DFT results

cubic Ag7Cd (space group #225) by HSE06 (remark: doubtful) -> Hill shear modulus 11.86 GPa, aggregate Young's modulus Y (VRH) 33.98 GPa, c11 87.97 GPa, c44 28.48 GPa, Poisson's ratio from the Hill-averaged bulk and shear moduli 0.433, speed of sound (longitudinal, polycrystalline) 3.171 km s⁻¹
tetragonal CdAc2O4 (space group #139), at the lattice parameters of MgAc2O4 by SevenNet-0 (machine-learned potential) -> Hill shear modulus 50.23 GPa, aggregate Young's modulus Y (VRH) 137.3 GPa, c11 338.5 GPa, c12 118.3 GPa, c13 95.25 GPa, c33 269.3 GPa